Simulation summary

According to LAK on r²SCAN geometries, an O atom (bonded to 1 Ga and 2 Zn; 3.82 Å from the defect) at interstitial H (charge +1; as a hydroxyl; nearest metals Zn at 2.3 Å, Zn at 2.6 Å, Zn at 2.6 Å, Zn at 2.7 Å and Ga at 2.8 Å) in amorphous InGaZnO4 (a-InGaZnO4) (remark: such values missed their lab check; a learned potential made the glass) has a C_Q(¹⁷O) of 4.75 MHz.